DFT results

At the r2SCAN level, a neutral Mg vacancy (site 2 of 2) in Mg3Hf2TiN6 in C2/m (36-atom cell) shows a mean outward displacement of first-shell atoms from the defect site of 0.085 Å and a maximum atomic displacement in the host lattice of 0.121 Å.

According to r2SCAN, a neutral Mg vacancy in MgZr2Rh in P4mm (32-atom cell) has a mean outward displacement of first-shell atoms from the defect site of -0.005 Å and a maximum atomic displacement in the host lattice of 0.147 Å.

At the PBEsol level, a neutral Ga monovacancy (V_Ga) in Co1 Ga1 Pt1 Ti1 in R3m (supercell size: 32 atoms) shows a mean outward displacement of first-shell atoms from the defect site of -0.064 Å and a maximum atomic displacement in the host lattice of 0.083 Å.

According to r2SCAN+D3(BJ), a neutral S antisite on the Sn site (S_Sn) (site 2 of 2) in S7 Se1 Sn2 Ta2 in P3m1 (supercell size: 48 atoms) has a mean outward displacement of first-shell atoms from the defect site of -0.088 Å and a maximum atomic displacement in the host lattice of 0.093 Å.

According to r2SCAN, a neutral Cs monovacancy (V_Cs) in Br5 Cs2 F1 Re1 in I4mm (supercell size: 36 atoms) (remark: not the ground state) has a mean outward displacement of first-shell atoms from the defect site of 0.058 Å and a maximum atomic displacement in the host lattice of 0.218 Å.

At the r2SCAN level, a neutral Ga-on-N antisite (next to 1 Ga) in Ca2InGaN2 in P4mm (24-atom cell) shows a mean outward displacement of first-shell atoms from the defect site of 0.507 Å and a maximum atomic displacement in the host lattice of 0.507 Å.

According to r2SCAN, a neutral B monovacancy (V_B) in B2 O6 Pb1 Ra1 in R-3 (supercell size: 30 atoms) has a mean outward displacement of first-shell atoms from the defect site of -0.164 Å and a maximum atomic displacement in the host lattice of 0.403 Å.

According to r2SCAN, a neutral Nb monovacancy (V_Nb) (site 2 of 3) in Nb10 Si7 in P-31m (supercell size: 34 atoms) has a mean outward displacement of first-shell atoms from the defect site of -0.099 Å and a maximum atomic displacement in the host lattice of 0.129 Å.

At the r2SCAN level, a neutral Pd monovacancy (V_Pd) (site 5 of 5) in Mg1 Pd12 Sc3 in P4/mmm (supercell size: 32 atoms) shows a mean outward displacement of first-shell atoms from the defect site of -0.033 Å and a maximum atomic displacement in the host lattice of 0.066 Å.

At the HSE06 level, a neutral Pb monovacancy (V_Pb) in Mg1 Pb2 Se4 Sn1 in P-1 (supercell size: 32 atoms) shows a mean outward displacement of first-shell atoms from the defect site of 0.076 Å and a maximum atomic displacement in the host lattice of 0.325 Å.

According to r2SCAN, a neutral La vacancy in cubic Laves phase LaAl2 in Fd-3m (24-atom cell) has a mean outward displacement of first-shell atoms from the defect site of -0.011 Å and a maximum atomic displacement in the host lattice of 0.226 Å.

According to PBEsol, a neutral Pt monovacancy (V_Pt) (4-fold site) in Pd1 Pt1 Si1 in Cm (supercell size: 27 atoms) has a mean outward displacement of first-shell atoms from the defect site of -0.067 Å and a maximum atomic displacement in the host lattice of 0.366 Å.

According to r2SCAN, a neutral Si-on-Mo antisite in MoSi2C3 in P63mc (48-atom cell) has a mean outward displacement of first-shell atoms from the defect site of -0.158 Å and a maximum atomic displacement in the host lattice of 0.189 Å.

At the HSE06 level, a neutral B monovacancy (V_B) in B2 K2 Se7 in P-1 (supercell size: 44 atoms) shows a mean outward displacement of first-shell atoms from the defect site of -0.084 Å and a maximum atomic displacement in the host lattice of 0.890 Å.

According to r2SCAN, a neutral Ga-on-P antisite in In2Ga2PAs3 in P3m1 (32-atom cell) has a mean outward displacement of first-shell atoms from the defect site of 0.034 Å and a maximum atomic displacement in the host lattice of 0.058 Å.

According to r2SCAN, a neutral Al antisite on the Pd site (Al_Pd) (next to 1 Al, 6 Pd and 7 Sc) in Al1 Pd3 Sc2 in P-3m1 (supercell size: 48 atoms) has a mean outward displacement of first-shell atoms from the defect site of -0.007 Å and a maximum atomic displacement in the host lattice of 0.107 Å.

At the r2SCAN level, a neutral S monovacancy (V_S) in As1 S1 Sc1 in P4/nmm (supercell size: 48 atoms) shows a mean outward displacement of first-shell atoms from the defect site of 0.131 Å and a maximum atomic displacement in the host lattice of 0.132 Å.

According to r2SCAN, a neutral Ni monovacancy (V_Ni) (next to 10 Ni and 2 Sn) in Ni5 Sn1 in R32 (supercell size: 24 atoms) has a mean outward displacement of first-shell atoms from the defect site of 0.003 Å and a maximum atomic displacement in the host lattice of 0.196 Å.

At the r2SCAN level, a neutral W antisite on the Mo site (W_Mo) in Al5 Cu1 Mo1 W1 in P4/mmm (supercell size: 32 atoms) shows a mean outward displacement of first-shell atoms from the defect site of -0.001 Å and a maximum atomic displacement in the host lattice of 0.005 Å.

According to r2SCAN, a neutral Cd antisite on the Te site (Cd_Te) (site 3 of 3) in Cd6 Pb2 Se5 Te3 in P1 (supercell size: 32 atoms) has a mean outward displacement of first-shell atoms from the defect site of -0.036 Å and a maximum atomic displacement in the host lattice of 1.370 Å.

According to rVV10, a neutral Sn monovacancy (V_Sn) in C1 F1 N1 S1 Sn1 in Pnma (supercell size: 40 atoms) has a mean outward displacement of first-shell atoms from the defect site of 0.154 Å and a maximum atomic displacement in the host lattice of 0.571 Å.

At the r2SCAN level, a neutral Ga monovacancy (V_Ga) (site 1 of 3) in Ga4 Pt3 Sn1 Sr2 in P-4m2 (supercell size: 30 atoms) shows a mean outward displacement of first-shell atoms from the defect site of 0.036 Å and a maximum atomic displacement in the host lattice of 0.073 Å.

At the r2SCAN level, a neutral Ni monovacancy (V_Ni) (14-fold site) in Ni6 P2 Sr1 in P4/mmm (supercell size: 36 atoms) shows a mean outward displacement of first-shell atoms from the defect site of -0.045 Å and a maximum atomic displacement in the host lattice of 0.112 Å.

According to r2SCAN, a neutral Hg monovacancy (V_Hg) (site 2 of 4) in Cd4 Hg4 S5 Te3 in Pm (supercell size: 32 atoms) has a mean outward displacement of first-shell atoms from the defect site of -0.303 Å and a maximum atomic displacement in the host lattice of 0.374 Å.

At the r2SCAN level, a neutral Al vacancy in Ga5AlP4Sb2 in Pmm2 (48-atom cell) shows a mean outward displacement of first-shell atoms from the defect site of -0.034 Å and a maximum atomic displacement in the host lattice of 0.097 Å.

At the r2SCAN level, a neutral Cu antisite on the As site (Cu_As) in As2 Ca1 Cu6 in P4/mmm (supercell size: 36 atoms) shows a mean outward displacement of first-shell atoms from the defect site of -0.029 Å and a maximum atomic displacement in the host lattice of 0.357 Å.

At the r2SCAN level, a neutral Ag antisite on the Al site (Ag_Al) (site 2 of 3) in Ag3 Al4 Au1 Sr2 in P-4m2 (supercell size: 30 atoms) shows a mean outward displacement of first-shell atoms from the defect site of 0.097 Å and a maximum atomic displacement in the host lattice of 0.172 Å.

At the r2SCAN level, a neutral Y monovacancy (V_Y) in Au1 Si1 Y1 in P31m (supercell size: 27 atoms) shows a mean outward displacement of first-shell atoms from the defect site of -0.068 Å and a maximum atomic displacement in the host lattice of 0.385 Å.

According to HSE06, a neutral vanadium monovacancy (v_V) (5-fold site) in Nb1 O10 Ta1 V2 in P1 (supercell size: 28 atoms) (remark: doubtful) has a mean outward displacement of first-shell atoms from the defect site of -0.066 Å and a maximum atomic displacement in the host lattice of 1.043 Å.

According to PBEsol, a neutral Sc monovacancy (V_Sc) (13-fold site) in Ag1 Ga2 Sc8 in C2/m (supercell size: 33 atoms) (remark: doubtful: a label or description may not fit the structure that was computed) has a mean outward displacement of first-shell atoms from the defect site of -0.186 Å.

At the r2SCAN level, a neutral Ge vacancy in BeHgGeSe4 in I-4 (35-atom cell) shows a mean outward displacement of first-shell atoms from the defect site of -0.322 Å and a maximum atomic displacement in the host lattice of 0.591 Å.

According to r2SCAN, a neutral Zn monovacancy (V_Zn) in Ca1 In1 Zn1 in P31m (supercell size: 27 atoms) has a mean outward displacement of first-shell atoms from the defect site of 0.242 Å and a maximum atomic displacement in the host lattice of 0.746 Å.